Simulation summary

RuCa$_{2}$H$_{6}$ (Fm$\bar{3}$m, No. 225) / r2SCAN+rVV10 / E$_{form}$ -0.72 eV per atom